Simulation summary

[PET-OMAD-S (machine-learned potential)] YAl2GaN4 in Cmmm, no. 65, +3% biaxial strain in the (010) plane: energy relative to the unstrained cell = 12.92 meV/atom, mean in-plane stress, positive in tension = 6.291 GPa
[PET-MAD-S 1.6 (machine-learned potential)] AuCu3Sn4 in Pmma, +2% biaxial strain in the (001) plane: energy relative to the unstrained cell = 5.699 meV/atom, mean in-plane stress, positive in tension = 2.203 GPa
[PET-OMat-S (machine-learned potential)] 10H-zinc(II) sulfide, +1.5% biaxial strain in the (10-10) plane: energy relative to the unstrained cell = 3.585 meV/atom, mean in-plane stress, positive in tension = 1.896 GPa
[r2SCAN] cubic CuTi2S4, -2% biaxial strain in the (001) plane: energy relative to the unstrained cell = 6.876 meV/atom, mean in-plane stress, positive in tension = -3.085 GPa
[GFN1-xTB (tight binding)] RuCo2NiSi8 in Pmmm, no. 47, +1.5% biaxial strain in the (001) plane, other dimensions held: energy relative to the unstrained cell = 6.264 meV/atom, mean in-plane stress, positive in tension = 4.336 GPa
[r²SCAN+D3(BJ)] ordered GaSe0.25S0.75, two-dimensional (2D) nanosheet, +1.6% uniaxial strain in its plane, at right angles to a shortest lattice vector, other dimensions held: energy relative to the unstrained cell = 1.669 meV/atom, uniaxial stress, positive in tension = 1.360 N/m
[PBE] ordered Mg0.5Zn0.5F2 in Cmmm, no. 65, -0.8% uniaxial strain along [010]: energy relative to the unstrained cell = 0.371 meV/atom, uniaxial stress, positive in tension = -1.231 GPa
[PET-OMAD-S (machine-learned potential)] B1 lithium chloride, -1% biaxial strain in the (110) plane: energy relative to the unstrained cell = 0.774 meV/atom, mean in-plane stress, positive in tension = -0.794 GPa
[PBEsol] KLaHfTiO6 in Pmm2, no. 25, +1.2% biaxial strain in the (100) plane: energy relative to the unstrained cell = 3.141 meV/atom, mean in-plane stress, positive in tension = 3.437 GPa
[PET-MAD-S 1.6 (machine-learned potential)] MgZn5O6 in P3m1, no. 156, +3% uniaxial strain along [1-100]: energy relative to the unstrained cell = 4.047 meV/atom, uniaxial stress, positive in tension = 3.752 GPa
[LDA] BaSrHfTiO6 in Pmm2, -4.5% biaxial strain in the (001) plane: energy relative to the unstrained cell = 65.09 meV/atom, mean in-plane stress, positive in tension = -15.76 GPa
[PBE] Pb4SnSe5 in I4/mmm, no. 139, +2% biaxial strain in the (001) plane, other dimensions held: energy relative to the unstrained cell = 8.700 meV/atom, mean in-plane stress, positive in tension = 2.247 GPa
[PET-OMat-S (machine-learned potential)] TaWMo2C4 in P-6m2, no. 187, +3% uniaxial strain along [1-100]: energy relative to the unstrained cell = 4.580 meV/atom, uniaxial stress, positive in tension = 4.149 GPa
[PET-OMat-S (machine-learned potential)] tungsten(IV) telluride, two-dimensional (2D) nanosheet, +3% uniaxial strain in its plane, at right angles to a shortest lattice vector: energy relative to the unstrained cell = 10.22 meV/atom, uniaxial stress, positive in tension = 2.951 N/m
[SevenNet-l3i5+D3(BJ) (machine-learned potential)] Ga2SiO5 in Pnnm, no. 58, +1% biaxial strain in the (010) plane, other dimensions held: energy relative to the unstrained cell = 2.238 meV/atom, mean in-plane stress, positive in tension = 2.947 GPa
[PET-OMat-S (machine-learned potential)] InAlPSb in R3m, no. 160, +2.4% biaxial strain in the (0001) plane: energy relative to the unstrained cell = 8.471 meV/atom, mean in-plane stress, positive in tension = 2.018 GPa
[PBEsol] BaSrHf2O6 in P4/mmm, no. 123, -1% biaxial strain in the (100) plane: energy relative to the unstrained cell = 3.880 meV/atom, mean in-plane stress, positive in tension = -4.274 GPa
[MACE-MPA-0 (machine-learned potential)] Fe3Co5 in Pmm2, no. 25, -0.75% uniaxial strain along [001]: energy relative to the unstrained cell = 0.409 meV/atom, uniaxial stress, positive in tension = -1.527 GPa
[LDA] Bi2Sb2Se3STe2 in Pm, no. 6, +2.25% shear strain between [100] and [010]: energy relative to the unstrained cell = 1.368 meV/atom, shear stress = 0.700 GPa
[LAK] Pb2Sn4Se3Te3 in P2/m, no. 10, -3.6% biaxial strain in the (001) plane, other dimensions held: energy relative to the unstrained cell = 26.22 meV/atom, mean in-plane stress, positive in tension = -3.819 GPa
[PBE] ordered W0.5Mo0.5O3 in P4mm, no. 99, -1% biaxial strain in the (001) plane: energy relative to the unstrained cell = 3.426 meV/atom, mean in-plane stress, positive in tension = -3.628 GPa
[PBE] ordered PbS0.75Se0.25 in Cmmm, no. 65, +1.5% biaxial strain in the (001) plane: energy relative to the unstrained cell = 3.643 meV/atom, mean in-plane stress, positive in tension = 1.369 GPa
[PET-MAD-S 1.6+D3(BJ) (machine-learned potential)] Rb2CsScF6 in I4/m, no. 87, +1.2% biaxial strain in the (110) plane: energy relative to the unstrained cell = 1.200 meV/atom, mean in-plane stress, positive in tension = 0.812 GPa
[CHGNet 0.3.0 (machine-learned potential)] WTiO4 in P-421m, +4.5% biaxial strain in the (001) plane (remark: doubtful: it relaxed to a cell whose proportions differ from the given one's by over 8%): energy relative to the unstrained cell = 17.27 meV/atom, mean in-plane stress, positive in tension = 6.935 GPa
[PBE] ordered Sn0.25Si0.25Ge0.5 in P3m1, no. 156, +1.2% uniaxial strain along [1-100]: energy relative to the unstrained cell = 1.070 meV/atom, uniaxial stress, positive in tension = 1.146 GPa
[MACE-MPA-0+D3(BJ) (machine-learned potential)] Mg4Zn3O7 in Imm2, no. 44, +2% biaxial strain in the (010) plane: energy relative to the unstrained cell = 6.395 meV/atom, mean in-plane stress, positive in tension = 5.081 GPa
[PET-OMat-S (machine-learned potential)] YGaAlN3 in Imm2, no. 44, +1.6% biaxial strain in the (001) plane: energy relative to the unstrained cell = 7.127 meV/atom, mean in-plane stress, positive in tension = 6.164 GPa
[PBE] ferroelectric sodium nitrite, +0.8% uniaxial strain along [010]: energy relative to the unstrained cell = 0.142 meV/atom, uniaxial stress, positive in tension = 0.404 GPa
[PBE] NbNO in I41md, no. 109, +3% biaxial strain in the (001) plane: energy relative to the unstrained cell = 24.84 meV/atom, mean in-plane stress, positive in tension = 9.858 GPa
[PBE] YZnGaO4 in R3m, no. 160, -0.8% biaxial strain in the (10-10) plane: energy relative to the unstrained cell = 1.068 meV/atom, mean in-plane stress, positive in tension = -1.730 GPa
[PET-OMAD-S (machine-learned potential)] rocksalt tantalum(IV) carbide in Fm-3m, no. 225, -0.8% biaxial strain in the (001) plane: energy relative to the unstrained cell = 3.342 meV/atom, mean in-plane stress, positive in tension = -6.200 GPa
[PET-MAD-S 1.6 (machine-learned potential)] Tl3GeF7 in P4/mbm, no. 127, -1.6% biaxial strain in the (001) plane: energy relative to the unstrained cell = 1.231 meV/atom, mean in-plane stress, positive in tension = -0.736 GPa